Simulation summary

antipolar orthorhombic (Pbca) Hf0.5Zr0.5O2 with Al on 6.25% of the cation sites and Cl on 3.12% of the anion sites, stress-free, one quasi-random Hf15Zr15Al2O62Cl2 cell; r2SCAN+rVV10; effective coordination number of O: 3.3; mean bond length of O: 2.116 Å; effective coordination number of Cl: 2.6; mean bond length of Cl: 2.453 Å
vacancy-compensated Li-doped Pca2₁ Hf<sub>0.5</sub>Zr<sub>0.5</sub>O<sub>2</sub>, Li on 6.25% of cation sites and vacancies on 4.69% of O sites, zero pressure, one Hf<sub>15</sub>Zr<sub>15</sub>Li<sub>2</sub>O<sub>61</sub> SQS; r2SCAN+rVV10 (remark: the polar phase is strongly distorted); effective coordination number of O: 3.4; mean bond length of O: 2.125 Å
antipolar orthorhombic (Pbca) Hf0.5Zr0.5O2 with Er on 6.25% of the cation sites and compensating vacancies on 1.56% of the O sites, clamped to the polar phase's (111) plane at 0% biaxial strain, in its own lowest orientation, one quasi-random Hf15Zr15Er2O63 cell; r2SCAN+rVV10; effective coordination number of O: 3.4; mean bond length of O: 2.143 Å
HfO<sub>2</sub> in the antipolar Pbca structure, dual-substituted on the cation sublattice with 6.25% Ba and 12.5% Ta, zero pressure, one Hf<sub>26</sub>Ta<sub>4</sub>Ba<sub>2</sub>O<sub>64</sub> SQS; r2SCAN+rVV10; effective coordination number of O: 3.2; mean bond length of O: 2.122 Å
zinc blende Zn0.67Mg0.33O with Sr on 4.17% of the cation sites, stress-free, one quasi-random Zn30Mg16Sr2O48 cell; r2SCAN+rVV10; effective coordination number of O: 3.9; mean bond length of O: 1.974 Å
Zn<sub>0.67</sub>Mg<sub>0.33</sub>O in the NaCl (B1) structure with 12.5% lanthanum on the metal sites and compensating metal vacancies on 6.25% of them, zero pressure, one Zn<sub>23</sub>Mg<sub>16</sub>La<sub>6</sub>O<sub>48</sub> SQS; r2SCAN+rVV10; effective coordination number of O: 4.7; mean bond length of O: 2.114 Å
ZrO<sub>2</sub> in the antipolar Pbca structure, dual-substituted on the cation sublattice with 3.12% Ge and 3.12% Ti, zero pressure, one Zr<sub>30</sub>GeTiO<sub>64</sub> SQS; r2SCAN+rVV10; effective coordination number of O: 3.4; mean bond length of O: 2.132 Å
ZrO<sub>2</sub> in the antipolar Pbca structure, dual-substituted on the cation sublattice with 6.25% Sc and 6.25% V, zero pressure, one Zr<sub>28</sub>Sc<sub>2</sub>V<sub>2</sub>O<sub>64</sub> SQS; r2SCAN+rVV10; effective coordination number of O: 3.4; mean bond length of O: 2.120 Å
polar orthorhombic (Pca21) Hf0.5Zr0.5O2 with Ce on 6.25% of the cation sites, clamped to the polar phase's (001) plane at +3% biaxial strain, in its own lowest orientation, one quasi-random Hf15Zr15Ce2O64 cell; r2SCAN+rVV10; effective coordination number of O: 3.3; mean bond length of O: 2.154 Å
polar orthorhombic ZrO<sub>2</sub> (space group Pca2_1) with 3.12% of the cations replaced by La and 3.12% by V, zero pressure, one Zr<sub>30</sub>LaVO<sub>64</sub> SQS; r2SCAN+rVV10; effective coordination number of O: 3.2; mean bond length of O: 2.128 Å
HfO<sub>2</sub> in the antipolar Pbca structure, dual-substituted on the cation sublattice with 12.5% Y and 6.25% Mo, zero pressure, one Hf<sub>26</sub>Y<sub>4</sub>Mo<sub>2</sub>O<sub>64</sub> SQS; r2SCAN+rVV10; effective coordination number of O: 3.3; mean bond length of O: 2.121 Å
nonpolar orthorhombic Pbcn polymorph of HfO<sub>2</sub> at cation fractions of 6.25% Al and 6.25% Ta, on a (001) polar-phase template at 0% epitaxial strain, in its own energetically favored orientation, one Hf<sub>28</sub>Al<sub>2</sub>Ta<sub>2</sub>O<sub>64</sub> quasirandom configuration; r2SCAN+rVV10; effective coordination number of O: 2.9; mean bond length of O: 2.075 Å